Task: estimate the r2SCAN+rVV10 result for the MgO(100)-supported Ti_4 cluster (bare support) (most stable horizontal arrangement).
Answer: shortest Ti-Ti distance in the cluster 2.47 Å, min. distance to a surface oxygen atom 1.97 Å, cluster net charge from Bader analysis 0.07 e, Hirshfeld-partitioned net spin moment on the supported cluster 0.0 μB and metal–support adhesion energy of the whole cluster, with the free cluster held in its adsorbed shape (positive if bound) 5.40 eV

Task: estimate the r2SCAN+rVV10 result for 5-atom titanium cluster on the (110) surface of molybdenum (most stable horizontal arrangement).
Answer: shortest Ti-Ti distance in the cluster 2.78 Å, min. distance to a surface molybdenum atom 2.53 Å, cluster net charge from Bader analysis 3.04 e, Hirshfeld-partitioned net spin moment on the supported cluster 1.4 μB and metal–support adhesion energy of the whole cluster, with the free cluster held in its adsorbed shape (positive if bound) 18.41 eV

Q: What does r2SCAN+rVV10 give for Ti_2 on 2D hexagonal BN (monolayer) (most stable horizontal arrangement)?
A: The shortest Ti-Ti distance in the cluster is 1.99 Å, the min. distance to a surface nitrogen atom is 2.30 Å, the cluster net charge from Bader analysis is 0.60 e, the Hirshfeld-partitioned net spin moment on the supported cluster is 1.8 μB and the metal–support adhesion energy of the whole cluster, with the free cluster held in its adsorbed shape (positive if bound) is 1.32 eV.

Q: What does r2SCAN+rVV10 give for 2-atom titanium cluster on the (0001) surface of ruthenium (most stable horizontal arrangement)?
A: The shortest Ti-Ti distance in the cluster is 3.23 Å, the min. distance to a surface ruthenium atom is 2.27 Å, the cluster net charge from Bader analysis is 2.12 e, the Hirshfeld-partitioned net spin moment on the supported cluster is 0.0 μB and the metal–support adhesion energy of the whole cluster, with the free cluster held in its adsorbed shape (positive if bound) is 10.57 eV.